r2SCAN+rVV10 predicts that a surface O atom (bonded to Si, and to Hf of the adsorbate; 0.3 Å below the adsorbate-free surface's top heavy atom) beside the adsorbed product of the step O-HfCl3* + glycol → O-HfCl2(OCH2CH2OH)* + HCl (earlier: HfCl4 binds at O-H and loses Cl as HCl) on low-cristobalite SiO2 (101) facet terminated by single silanols at 4.9/nm² (areal coverage of 0.61 per square nanometer) (remark: the product may have lower forms) has a r(O-Si) of 1.61 angstrom and an O(surface)-Hf(adsorbate) bond distance of 1.94 angstrom.